MnSnNP in No. 156; GGA-PBEsol; calculated band gap 0.00 eV
Sb2Te2Se, 2D sheet, biaxial strain ε_∥ = +1%; PBE+D3(BJ); calculated band gap 0.86 eV